AlAgTe₂ (space group I4̄2d, No. 122) was studied in PBEsol, where its hole mass (harmonic mean over directions) equals 0.225 m_e.